Simulation summary

1. O vacancy near the amorphous HfO₂/amorphous SiO₂ interface, at a depth of 0.3 Å in amorphous HfO₂ from interface 1: HISS (remark: one site in one model; the glass itself may hold the carrier; the same calculation in HSE06 missed its lab check) thermodynamic transition level ε(0/-1) relative to the valence band maximum of amorphous HfO₂ 5.57 eV, thermodynamic transition level ε(-1/-2) relative to the valence band maximum of amorphous HfO₂ 5.71 eV